formula	symmetry	case	theory	remark	result
(101) surface of α-cristobalite SiO2 with a single-silanol density of 4.9 nm⁻²	-	N atom (in Cl2H2NZr; bonded to 2 H and Zr; accepting an H bond from O) of the adsorbed product of the step O-ZrCl3* + NH3 → O-ZrCl2(NH2)* + HCl (earlier: ZrCl4 binds at O-H and loses Cl as HCl), at a coverage of 0.61/nm²	r2SCAN ΔSCF on r2SCAN+rVV10 geometries	its lab check passed, but had no case like this; the product may have lower forms	N 1s BE (vs. E_vac of the adsorbate-free surface, one-point calibration to experiment) 403.85 eV
silicon-I	-	F in an interstitial position, at the lowest point of the migration energy curve	r²SCAN	this method missed its lab check	diagonal component of the isotropic elastic dipole tensor, P11 = P22 = P33 (charge state -1, EF at VBM, positive for lattice expansion) 3.5 eV
formation of [BiCl5(H2O)]²⁻ from [BiCl4(H2O)2]⁻ and Cl⁻ with loss of H2O in aqueous solution	-	-	ωB97M-V/SMD//B3LYP-D4 with no outer waters	this method missed its lab check; the method's mean absolute error on like measurements is 8.1 log units	log10 of the association constant at 25 °C 4.9; ΔrG° at 25 °C -27.9 kJ/mol
aluminum	Fm-3m	A step (close-packed, with a square microfacet) on the (111) surface, 7-fold coordinated Al atom (neighbors within 3.41 Å) on the stepped (223) surface with 11.5 Å wide terraces and unreconstructed single-layer steps	PBEsol	-	outward displacement from the bulk position normal to the vicinal surface -0.06 Å; average bond length change relative to bulk -1.0 %